DFT results

With optB86b-vdW, we obtain for Pd₂AuSn₄ (space group R3̄m, no. 166) an average DOS within approximately ±0.2 eV of the Fermi level of 0.348 states/eV per atom. With r²SCAN+rVV10, we obtain for Sn on the Al site (Sn_Al) (next to 6 Al, 2 Cu and 4 Mo) in Mo₄NiCuAl₁₀ (space group Pmmm, no. 47) (on 1 of 20 sublattice sites) an average DOS within approximately ±0.4 eV of the Fermi level of 0.368 states/eV per atom. Calculations on Sn on the Mg site (Sn_Mg) (next to 6 Mg and 8 Sc) in Mg₅Sc₆Al (space group Cmmm, no. 65) (on 1 of 15 sublattice sites) with HISS yield an average DOS within approximately ±0.4 eV of the Fermi level of 0.621 states/eV per atom. With N12-SX, we obtain for Ti on the vanadium site (Ti_V) in ordered VCl₁.₅Br₁.₅ (space group P6̄2m, no. 189) (16.7% Ti substitution) a total spin magnetic moment of the cell of 11 μ_B and a largest on-site spin moment of 1.966 μ_B. Calculations on a neutral Te-on-Ti antisite defect (Te_Ti) in TiMoSe₃Te (space group P3m1, no. 156) (24-atom supercell) with r2SCAN yield an average DOS within approximately ±0.4 eV of the Fermi level of 0.271 states/eV per atom. Calculations on Te on the Sb site (Te_Sb) in Ge₂SbS₃ (space group P1̄, no. 2) (on 1 of 6 sublattice sites) with r²SCAN+rVV10 yield a ΔE_sub of 0.57 eV. Calculations on a neutral Ni vacancy (Vac_Ni) (site 1 of 3) in VNi₇ (space group P6̄m2, no. 187) (24-atom supercell, Ni-rich conditions) with optB86b-vdW (remark: doubtful: it includes the strain energy of another functional's geometry) yield an E_form of 1.49 eV. With LDA, we obtain for a neutral Sr vacancy (V_Sr) in strontium monofluorophosphate (space group P2₁/c, no. 14) (24-atom supercell, referenced to the pure elements) (remark: doubtful: it includes the strain energy of another functional's geometry) an E_form of 12.02 eV. Calculations on Re on the Mn site (Re_Mn) in Mn₄Ir₇Ge₆ (space group Im3̄m, no. 229) (on 1 of 8 sublattice sites) with r2SCAN (remark: not the ground state) yield an average DOS within approximately ±0.4 eV of the Fermi level of 0.461 states/eV per atom, a near-EF spin polarization of 8.82 %, a total spin magnetic moment of the cell of 33.63 μ_B and a largest on-site spin moment of 4.346 μ_B. Calculations on the (11-20) surface of Ge3SeTe2 (space group P3m1) (6.1 Å film) with HSE06 (remark: doubtful: it includes the strain energy of another functional's geometry) yield a surface energy σ of 0.33 J/m2. With PBEsol, we obtain for Ba2InSe4 (space group P21/m) an average volume per atom of 30.5 Å³/atom. With PBEsol, we obtain for a neutral Al-on-Ru antisite (next to 4 Al, 4 Nb and 6 Ru) in NbRu4CuAl4 (space group Amm2) (40-atom cell) an average DOS within approximately ±0.4 eV of the Fermi level of 0.372 states/eV per atom. Calculations on N on the O site (N_O) (site 1 of 3) in iron(II) selenate (space group Pmn2₁, no. 31) (12.5% N substitution) with GW (G₀W₀@HSE06) (remark: not the ground state; doubtful) yield a calculated width of the largest electronic gap close to EF of 2.329 eV and a calculated HOMO-LUMO gap of 2.329 eV. Calculations on a neutral O interstitial in beta-MnO2 (space group P42/mnm) (24-atom cell) with PBEsol yield an average DOS within approximately ±0.4 eV of the Fermi level of 0.335 states/eV per atom, a total spin magnetic moment of the cell of 0.006 μ_B and a largest on-site spin moment of 2.073 μ_B. With HSE06, we obtain for a Mg₂Zn₃S₂Te₃(112̄0) slab (space group R3m, no. 160) (d_slab = 4.2 Å) a surface energy σ of 0.22 J/m2. Calculations on the (11-20) surface of Ni3N (space group P6322) (4.5 Å film) with r2SCAN yield a work function Φ of 4.65 eV. With r2SCAN, we obtain for the (010) surface of AuBiO2 (space group P21/m) (10.9 Å film) a calculated Eg (direct) of 1.988 eV. Calculations on TiTaMo₃ (space group Fmm2, no. 42) with EAM (force field) (remark: without LO-TO splitting) yield a highest Γ-point phonon frequency of 279 cm-1. With MS0, we obtain for Na3Sr3AsSb2 (space group P-62m) a me* of 0.33 m0. With r2SCAN, we obtain for a ZnIn₂SnSb₄(100) slab (space group I4̄2m, no. 121) (d_slab = 6.4 Å) a surface energy σ of 0.64 J/m2. With MACE-MPA-0+D3(BJ) (machine-learned potential), we obtain for Mg₂Zn₃S₄O (space group C2, no. 5) an arithmetic mean of the Voigt and Reuss shear moduli of 25.36 GPa, a polycrystalline Young's modulus (Hill) of 68.20 GPa, a frequency of the highest optical mode at Γ in the computed cell of 472.1 cm-1, a mixing energy relative to Mg₂Zn₃O₅ and Mg₂Zn₃S₅ in the C2 structure of 16.88 meV per atom, a Poisson's ratio νH in the Hill approximation of 0.345 and a polycrystalline longitudinal sound velocity of 5.529 km/s. Calculations on Cd substituting for Ga (next to 3 As and 1 P) in Ga3AlPAs3 (space group Pmm2) (1 in 12) with HSE06 yield a calculated width of the largest electronic gap close to EF of 1.666 eV and a calculated HOMO-LUMO gap of 0.000 eV. With HISS, we obtain for the (001) surface of CrAl2 (space group I41/amd) (5.8 Å film) a work function Φ of 4.48 eV. Calculations on a Ni₈Al(001) slab (space group I4/mmm, no. 139) (d_slab = 5.2 Å) with HSE06 (remark: doubtful: the run may have ended in a false, metastable or unconverged electronic or spin state) yield an average DOS within approximately ±0.2 eV of the Fermi level of 0.193 states/eV per atom, a near-EF spin polarization of -0.81 % and a largest on-site spin moment of 1.050 μ_B.